DFT results

| Formula | Symmetry | Case | Functional | Remark | Result |
|---|---|---|---|---|---|
| BiSbI₆ | P312 | - | r2SCAN+D3(BJ) | - | reciprocal of the direction-averaged inverse hole effective mass 1.128 mₑ |
| inverse perovskite barium lithium fluoride | - | - | PBE | doubtful | reciprocal of the direction-averaged inverse hole effective mass 1.872 mₑ |
| Sc₄AlN₅ | Immm | - | RPBE | doubtful: the gap is so narrow that the bands may be inverted | reciprocal of the direction-averaged inverse hole effective mass 0.372 mₑ |
| Sn3S2Se4 | Cm | - | PBE+D3(BJ) | doubtful | reciprocal of the direction-averaged inverse hole effective mass 0.572 mₑ |
| Na₂Se₂S | Cmc2₁ | - | LDA | - | reciprocal of the direction-averaged inverse hole effective mass 0.319 mₑ; enthalpy of mixing ΔH_mix from the Cmc21 end members Na₂S₃ and Na₂Se₃ 38.82 meV atom⁻¹ |
| SiSSe | P3m1 | two-dimensional (2D) nanosheet, 3 layers | PBEsol+D3(BJ) | - | reciprocal of the direction-averaged inverse hole effective mass 0.376 mₑ |
| Mo₄S₃Se₅ | Pm | - | GLLB-SC | - | reciprocal of the direction-averaged inverse hole effective mass 1.030 mₑ |
| Mg₃CdS₄ | Pm3̄m | - | LDA | doubtful: the gap is so narrow that the bands may be inverted | reciprocal of the direction-averaged inverse hole effective mass 0.332 mₑ |
| SnGeS₄ | I4̄ | - | PBE+D3(BJ) | - | reciprocal of the direction-averaged inverse hole effective mass 0.582 mₑ |
| CdMgZn2O4 | Amm2 | - | PBEsol | - | reciprocal of the direction-averaged inverse hole effective mass 0.472 mₑ; G_Hill 27.02 GPa; polycrystalline Young's modulus (Hill) 75.11 GPa; highest zone-center phonon frequency of the computed cell 574.8 1/cm; enthalpy of mixing ΔH_mix from the Amm2 end members CdZn₃O₄ and CdMg₃O₄ -3.521 meV atom⁻¹; Poisson's ratio (Voigt–Reuss–Hill average) 0.390 |
| YGaAl₂O₆ | R3 | - | PBE | - | reciprocal of the direction-averaged inverse hole effective mass 2.109 mₑ; G_Hill 81.43 GPa; polycrystalline Young's modulus (Hill) 211.6 GPa; highest zone-center phonon frequency of the computed cell 683.4 1/cm; enthalpy of mixing ΔH_mix from the R32 end members GaAlO₃ and YAlO₃ -13.74 meV atom⁻¹; Poisson's ratio (Voigt–Reuss–Hill average) 0.299 |
| CuInHfO4 | Imma | - | r²SCAN | - | reciprocal of the direction-averaged inverse hole effective mass 2.062 mₑ |
| MoSeTe | R3m | - | PBE+D3(BJ) | - | reciprocal of the direction-averaged inverse hole effective mass 1.042 mₑ; G_Hill 40.06 GPa; polycrystalline Young's modulus (Hill) 96.71 GPa; c11 162.1 GPa; c12 37.43 GPa |
| WSSe | Cm | sheet, 2 layers | rev-vdW-DF2 | - | reciprocal of the direction-averaged inverse hole effective mass 1.214 mₑ |
| WMoSe4 | Pmma | sheet, 1 layer | PBE+D3(BJ) | - | reciprocal of the direction-averaged inverse hole effective mass 0.547 mₑ |
| K₃SbSe₄ (potassium tetraselenoantimonate) | R3c | - | PBE | - | reciprocal of the direction-averaged inverse hole effective mass 1.272 mₑ |
| Y2Ga4ScAlN8 | P3m1 | - | revTPSS | - | reciprocal of the direction-averaged inverse hole effective mass 1.099 mₑ |
| ZnSn₃O₄ | I4mm | two-dimensional (2D) nanosheet, 2 layers | r2SCAN+D3(BJ) | - | reciprocal of the direction-averaged inverse hole effective mass 0.989 mₑ |
| Cs₂FI | P4/mbm | - | vdW-DF-C09 | - | reciprocal of the direction-averaged inverse hole effective mass 0.714 mₑ |
| WMoS₂Te₂ | Cm | two-dimensional (2D) nanosheet, 3 layers | rev-vdW-DF2 | - | reciprocal of the direction-averaged inverse hole effective mass 3.607 mₑ |
| Zn₄Cd₄S₄Se₃Te | Pm | - | r2SCAN+D4 | - | reciprocal of the direction-averaged inverse hole effective mass 0.328 mₑ; enthalpy of mixing ΔH_mix from the Pm end members Cd₈S₄Se₃Te and Zn₈S₄Se₃Te 17.79 meV atom⁻¹ |
| Rb₂Au₂I₃Cl₃ | P1 | - | r²SCAN | - | reciprocal of the direction-averaged inverse hole effective mass 0.196 mₑ; enthalpy of mixing ΔH_mix from the C2/m end members RbAuI₃ and RbAuCl₃ 6.994 meV atom⁻¹ |
| Bi2Sb2Se3Te3 | Cm | - | WC | - | reciprocal of the direction-averaged inverse hole effective mass 0.427 mₑ |
| defect chalcopyrite CdIn2Se4 | I-4 | - | rSCAN | - | reciprocal of the direction-averaged inverse hole effective mass 0.337 mₑ |
| Mg2CdZnO4 | P3m1 | - | PBEsol | - | reciprocal of the direction-averaged inverse hole effective mass 1.063 mₑ; G_Hill 34.41 GPa; polycrystalline Young's modulus (Hill) 94.10 GPa; c11 163.9 GPa; c12 93.54 GPa |
| Sr3CaZn2N4 | Amm2 | - | PW91 | doubtful | reciprocal of the direction-averaged inverse hole effective mass 0.826 mₑ |
| CdHg₂Zn₂Te₅ | Cm | - | LDA | doubtful: the gap is so narrow that the bands may be inverted | reciprocal of the direction-averaged inverse hole effective mass 0.053 mₑ |
| Si₃GeC₂O₂S₂ | P1 | - | LDA | doubtful | reciprocal of the direction-averaged inverse hole effective mass 2.463 mₑ |
| Cd₆SeTe₅ | Cm | - | PBEsol | - | reciprocal of the direction-averaged inverse hole effective mass 0.147 mₑ |
| GaAlPSb | R3m | - | PBE | - | reciprocal of the direction-averaged inverse hole effective mass 0.158 mₑ |
| SnZnSe2 | R3m | sheet, 1 layer | PBE+D3(BJ) | - | reciprocal of the direction-averaged inverse hole effective mass 0.234 mₑ |
| ZrNCl | R-3m | sheet, 3 layers | PBE+D3(BJ) | - | reciprocal of the direction-averaged inverse hole effective mass 1.202 mₑ |